First-principles data

formula; system; method; remark; result
amorphous Ga-Zn mixed oxide with a molar Ga-to-Zn ratio of 1:1; nearest metal to an H on metal at an O vacancy holding two H (charge 0); HSE06 on r2SCAN geometries; "such values missed their lab check; a learned potential made the glass; some sites include a lasting rearrangement of the glass"; "size of the quadrupole coupling C_Q of ⁶⁷Zn (mean over 7 sites where that is Zn) 20.1 MHz; size of the quadrupole coupling C_Q of ⁶⁷Zn (lowest of 7 sites where that is Zn) 11.5 MHz; size of the quadrupole coupling C_Q of ⁶⁷Zn (highest of 7 sites where that is Zn) 31.5 MHz; scatter (1σ) of the size of the quadrupole coupling C_Q of ⁶⁷Zn (over 7 sites where that is Zn) 6.2 MHz; size of the quadrupole coupling C_Q of ⁷¹Ga (mean over 9 sites where that is Ga) 20.5 MHz; size of the quadrupole coupling C_Q of ⁷¹Ga (lowest of 9 sites where that is Ga) 9.2 MHz"
amorphous phase of InGaZnO4 (3 K/ps quench); nearest metal to an H on metal at an O vacancy holding one H (charge +1); HSE06 on r2SCAN geometries; "such values missed their lab check; a learned potential made the glass; some sites include a lasting rearrangement of the glass"; "size of the quadrupole coupling C_Q of ⁶⁷Zn (mean over 9 sites where that is Zn) 23.0 MHz; size of the quadrupole coupling C_Q of ⁶⁷Zn (lowest of 9 sites where that is Zn) 9.7 MHz; size of the quadrupole coupling C_Q of ⁶⁷Zn (highest of 9 sites where that is Zn) 31.1 MHz; scatter (1σ) of the size of the quadrupole coupling C_Q of ⁶⁷Zn (over 9 sites where that is Zn) 6.6 MHz; size of the quadrupole coupling C_Q of ⁷¹Ga (mean over 10 sites where that is Ga) 16.9 MHz; size of the quadrupole coupling C_Q of ⁷¹Ga (lowest of 10 sites where that is Ga) 10.7 MHz"
a-In–Ga–Zn–O with cation ratio In:Ga:Zn = 5:1:6; metal atom (of those within 4 Å) whose 1s level changes most at interstitial H (charge +1); HSE06 on r2SCAN geometries; "such values missed their lab check; a learned potential made the glass; some sites aren't minima in HSE06; some sites include a lasting rearrangement of the glass"; "size of the quadrupole coupling C_Q of ⁶⁷Zn (mean over 17 sites where that is Zn) 23.5 MHz; size of the quadrupole coupling C_Q of ⁶⁷Zn (lowest of 17 sites where that is Zn) 10.7 MHz; size of the quadrupole coupling C_Q of ⁶⁷Zn (highest of 17 sites where that is Zn) 34.6 MHz; scatter (1σ) of the size of the quadrupole coupling C_Q of ⁶⁷Zn (over 17 sites where that is Zn) 7.0 MHz"
amorphous In-Zn mixed oxide with a molar In-to-Zn ratio of 1:3; "metal with a share of the trapped electrons at an O vacancy holding one H (charge -1; with two electrons trapped on metals)"; LAK on r2SCAN geometries; "such values missed their lab check; a learned potential made the glass; most sites may ionize in a larger cell; some sites aren't minima in HSE06; some sites include a lasting rearrangement of the glass; most sites are probably less stable than at charge +1"; size of the quadrupole coupling C_Q of ⁶⁷Zn (mean over the 14 sites where it's bonded to 3 O) 22.3 MHz